With optPBE-vdW, we obtain for a neutral Mo vacancy (15-fold site) in Mo9NiSi6 (space group C2) (32-atom cell) an average DOS within approximately ±0.4 eV of the Fermi level of 0.645 states/eV per atom.
Calculations on a neutral C interstitial in In9Sn2Bi (space group P4/mmm) (24-atom cell) with r²SCAN (remark: doubtful: the cells may differ in a second way, such as a distortion that only some of them made, so their differences needn't come from the stated change) yield an average DOS within approximately ±0.4 eV of the Fermi level of 0.449 states/eV per atom.
Calculations on a neutral In vacancy in ScCuIn (space group #194) (relative to the pure elements, supercell of 36 atoms) with r²SCAN yield a formation energy E_f of 2.25 eV.
Calculations on VMo(110) surface (space group #221) (12.9 Å thick film) with HSE yield a calculated band gap of 0.00 eV.
Calculations on LaAu2GaSi(100) surface (space group #129) (4.3 Å thick film) with r²SCAN yield an E_vac − E_F of 3.94 eV.
Calculations on Ta substituting for Ge in kesterite Cu2ZnGeS4 (space group I-4) (1 in 4) with r²SCAN yield a total spin moment per cell of 0.999 μ_B and a largest local spin magnetic moment μ_spin of 0.644 μ_B.
Calculations on CaCo2B2N(100) surface (space group #139) (3.4 Å thick film) with r2SCAN+rVV10 yield an E_vac − E_F of 3.89 eV.
Calculations on AgCu7(110) surface (space group #123) (5.5 Å thick film) with HSE (remark: doubtful) yield an average DOS within approximately ±0.2 eV of the Fermi level of 0.249 states/eV per atom.
With optB88-vdW, we obtain for Sb substituting for Te in Cs2TeI4 (space group I4/mmm) (1 in 4) (remark: doubtful: it includes the strain energy of another functional's geometry) a ΔE_sub of -0.02 eV.
With GGA-PBEsol, we obtain for a 2D form of Th2S2SeH2 a calculated maximum gap around the Fermi energy of 2.564 eV and a calculated E_gap (HOMO-LUMO) of 2.564 eV.
Calculations on Ti7GaN2 (space group Fm-3m) with DFT-LDA (remark: doubtful: the average over energy may be far from the value at the Fermi level itself, and can even change the other way) yield an average DOS within approximately ±0.4 eV of the Fermi level of 0.908 states/eV per atom.
Calculations on a Te substitutional on At in BiSAt (space group #11) (1-in-8 replacement) with rVV10 (remark: doubtful: the moment doesn't fit the electron count, so bands are partly filled on this k-mesh) yield a total spin moment per cell of 0.629 μ_B and a largest local spin magnetic moment μ_spin of 0.189 μ_B.